Calculated properties

PBEsol + Boltzmann transport with a constant mean free path gives OsAl in Pm-3m (r2SCAN structure) (remark: not checked against measurements) an orbital magnetoresistance with the field perpendicular to the current (three-axis average, field × mean free path = 100 T nm) of 0.57 %, an orbital magnetoresistance with the field perpendicular to the current (three-axis average, field × mean free path = 1000 T nm) of 15 %, a longitudinal orbital magnetoresistance Δρ/ρ at Bℓ = 100 T nm, averaged over three axes of 0.12 % and a longitudinal orbital magnetoresistance Δρ/ρ at Bℓ = 1000 T nm, averaged over three axes of 2.8 %.

r²SCAN+SOC + Boltzmann transport with a constant mean free path gives ZrPtGa in P-62c, No. 190 (structure optimized with r2SCAN) (remark: not checked against measurements) an orbital magnetoresistance with the field perpendicular to the current (three-axis average, field × mean free path = 100 T nm) of 2.8 %, an orbital magnetoresistance with the field perpendicular to the current (three-axis average, field × mean free path = 1000 T nm) of 91 %, a longitudinal orbital magnetoresistance Δρ/ρ at Bℓ = 100 T nm, averaged over three axes of 0.95 % and a longitudinal orbital magnetoresistance Δρ/ρ at Bℓ = 1000 T nm, averaged over three axes of 19 %.

LAK + Boltzmann transport with a constant mean free path gives Li2RhIn in F-43m (r2SCAN structure) (remark: not checked against measurements) an orbital magnetoresistance with the field perpendicular to the current (three-axis average, field × mean free path = 100 T nm) of 0.64 %, an orbital magnetoresistance with the field perpendicular to the current (three-axis average, field × mean free path = 1000 T nm) of 22 %, a longitudinal orbital magnetoresistance Δρ/ρ at Bℓ = 100 T nm, averaged over three axes of 0.21 % and a longitudinal orbital magnetoresistance Δρ/ρ at Bℓ = 1000 T nm, averaged over three axes of 5.1 %.

HSE06 + Boltzmann transport with a constant mean free path predicts that Lu5Ir2 in C2/c, No. 15 (r2SCAN-relaxed structure, b < c < a) (remark: not checked against measurements) has an orbital magnetoresistance with the field perpendicular to the current (three-axis average, field × mean free path = 100 T nm) of 3.5 %, an orbital magnetoresistance with the field perpendicular to the current (three-axis average, field × mean free path = 1000 T nm) of 72 %, a longitudinal orbital magnetoresistance Δρ/ρ at Bℓ = 100 T nm, averaged over three axes of 2.0 % and a longitudinal orbital magnetoresistance Δρ/ρ at Bℓ = 1000 T nm, averaged over three axes of 36 %.

r²SCAN+SOC + Boltzmann transport with a constant mean free path predicts that B33 ZrNi in Cmcm, No. 63 (structure optimized with r2SCAN, axes chosen so that b > c > a) (remark: not checked against measurements; the lattice has imaginary phonons at 295 K in one or more functionals) has an orbital magnetoresistance with the field perpendicular to the current (three-axis average, field × mean free path = 100 T nm) of 0.97 %, an orbital magnetoresistance with the field perpendicular to the current (three-axis average, field × mean free path = 1000 T nm) of 30 %, a longitudinal orbital magnetoresistance Δρ/ρ at Bℓ = 100 T nm, averaged over three axes of 0.52 % and a longitudinal orbital magnetoresistance Δρ/ρ at Bℓ = 1000 T nm, averaged over three axes of 13 %.

r²SCAN + Boltzmann transport with a constant mean free path predicts that SrPd2Si2 in I4/mmm, No. 139 (structure optimized with r2SCAN) (remark: not checked against measurements) has an orbital magnetoresistance with the field perpendicular to the current (three-axis average, field × mean free path = 100 T nm) of 1.3 %, an orbital magnetoresistance with the field perpendicular to the current (three-axis average, field × mean free path = 1000 T nm) of 33 %, a longitudinal orbital magnetoresistance Δρ/ρ at Bℓ = 100 T nm, averaged over three axes of 0.71 % and a longitudinal orbital magnetoresistance Δρ/ρ at Bℓ = 1000 T nm, averaged over three axes of 17 %.

LAK + Boltzmann transport with a constant mean free path gives CaRh2Ge2 in I4/mmm, No. 139 (structure optimized with r2SCAN) (remark: not checked against measurements) an orbital magnetoresistance with the field perpendicular to the current (three-axis average, field × mean free path = 100 T nm) of 0.41 %, an orbital magnetoresistance with the field perpendicular to the current (three-axis average, field × mean free path = 1000 T nm) of 14 %, a longitudinal orbital magnetoresistance Δρ/ρ at Bℓ = 100 T nm, averaged over three axes of 0.14 % and a longitudinal orbital magnetoresistance Δρ/ρ at Bℓ = 1000 T nm, averaged over three axes of 6.3 %.

r²SCAN + Boltzmann transport with a constant mean free path predicts that Zr5AgPb3 in P6_3/mcm, No. 193 (structure optimized with r2SCAN) (remark: not checked against measurements) has an orbital magnetoresistance with the field perpendicular to the current (three-axis average, field × mean free path = 100 T nm) of 4.7 %, an orbital magnetoresistance with the field perpendicular to the current (three-axis average, field × mean free path = 1000 T nm) of 94 %, a longitudinal orbital magnetoresistance Δρ/ρ at Bℓ = 100 T nm, averaged over three axes of 2.5 % and a longitudinal orbital magnetoresistance Δρ/ρ at Bℓ = 1000 T nm, averaged over three axes of 37 %.

PBEsol + Boltzmann transport with a constant mean free path gives Ca3Ga5 in Cmcm, No. 63 (r2SCAN-relaxed structure, a < b < c) (remark: not checked against measurements) an orbital magnetoresistance with the field perpendicular to the current (three-axis average, field × mean free path = 100 T nm) of 2.3 %, an orbital magnetoresistance with the field perpendicular to the current (three-axis average, field × mean free path = 1000 T nm) of 60 %, a longitudinal orbital magnetoresistance Δρ/ρ at Bℓ = 100 T nm, averaged over three axes of 0.74 % and a longitudinal orbital magnetoresistance Δρ/ρ at Bℓ = 1000 T nm, averaged over three axes of 12 %.

r²SCAN + Boltzmann transport with a constant mean free path predicts that MgAlSi in Pnma, No. 62 (DFT-r2SCAN optimised structure, b0 < a0 < c0) (remark: not checked against measurements) has an orbital magnetoresistance with the field perpendicular to the current (three-axis average, field × mean free path = 100 T nm) of 2.7 %, an orbital magnetoresistance with the field perpendicular to the current (three-axis average, field × mean free path = 1000 T nm) of 57 %, a longitudinal orbital magnetoresistance Δρ/ρ at Bℓ = 100 T nm, averaged over three axes of 1.4 % and a longitudinal orbital magnetoresistance Δρ/ρ at Bℓ = 1000 T nm, averaged over three axes of 28 %.

r²SCAN + Boltzmann transport with a constant mean free path predicts that lutetium dodecaboride in Fm-3m, No. 225 (structure optimized with r2SCAN) (remark: not checked against measurements) has an orbital magnetoresistance with the field perpendicular to the current (three-axis average, field × mean free path = 100 T nm) of 0.32 %, an orbital magnetoresistance with the field perpendicular to the current (three-axis average, field × mean free path = 1000 T nm) of 14 %, a longitudinal orbital magnetoresistance Δρ/ρ at Bℓ = 100 T nm, averaged over three axes of 0.15 % and a longitudinal orbital magnetoresistance Δρ/ρ at Bℓ = 1000 T nm, averaged over three axes of 5.3 %.

HSE06 + Boltzmann transport with a constant mean free path gives SrPdGa3 in Cmcm, No. 63 (DFT-r2SCAN optimised structure, c0 < a0 < b0) (remark: not checked against measurements) an orbital magnetoresistance with the field perpendicular to the current (three-axis average, field × mean free path = 100 T nm) of 2.7 %, an orbital magnetoresistance with the field perpendicular to the current (three-axis average, field × mean free path = 1000 T nm) of 50 %, a longitudinal orbital magnetoresistance Δρ/ρ at Bℓ = 100 T nm, averaged over three axes of 1.4 % and a longitudinal orbital magnetoresistance Δρ/ρ at Bℓ = 1000 T nm, averaged over three axes of 22 %.